First-principles data

r2SCAN gives Zr$_{36}$Ni$_{11}$SnN$_{12}$ [Pmm2] a shear modulus μ of 83 GPa and a tensile modulus of 212 GPa.